compound  symmetry  system  theory  remark  result
Ga2Ni2ScSr  P-3m1  constrained to the SrScPt2Ga2 lattice  HSE06  doubtful: a control may not isolate what it is meant to, or may not be quite as described  elastic tensor component C33 77.06 GPa; elastic tensor component C44 20.48 GPa
Ba2TaPt4Si3  P-4m2  -  PBEsol  -  elastic tensor component C33 169.6 GPa; elastic tensor component C44 56.22 GPa; isotropic Poisson ratio (VRH) 0.344; isotropic aggregate V_P 4.047 km/s; polycrystalline transverse sound velocity 1.973 km/s; elastic Debye temperature θ_D 244.8 K